{"formula": "ZnCr2O4", "sg": "Fd-3m", "case": "neutral Zn vacancy, 28-atom cell", "xc": "PW91", "remark": "not the ground state", "net spin moment of the cell [μB]": 22, "largest spin moment on one atom [μB]": 2.563}